Simulation summary

[r2SCAN meta-GGA] Mo2Sn30Ge15Si15Bi2 [P1]: bulk modulus = 55 GPa
[r2SCAN meta-GGA] CsNiV3O9 [P-6c2]: bulk modulus = 52 GPa
[r2SCAN meta-GGA] Mg3N2 [Ia-3]: bulk modulus = 119 GPa
[DFT (PBEsol)] BaYGaTaN3 [P21/m]: bulk modulus = 88 GPa